First-principles data

At the r2SCAN level, the (010) surface plane of ordered Hf1.5Zr0.5CN [C2/m] (8.1 Å thick layer) shows an average nearest-neighbour interatomic distance of 2.190 Å, a film thickness (nucleus to nucleus) of 6.482 Å and a closest atom–atom distance of 2.116 Å.